Computed values

crystal, symmetry, theory, result
CaIr2Zn3, "Cmcm, orthorhombic", r²SCAN, volume-normalised absorption cross-section of a small spherical particle in water over 400–700 nm 25 μm²/μm³; volume-normalised absorption cross-section of a small spherical particle in water over 700–1350 nm 7.1 μm²/μm³
NiMnFeSe3, "P21/m, monoclinic", r2SCAN+rVV10, electronic density of states at the Fermi level N(EF) 0.53 per eV per atom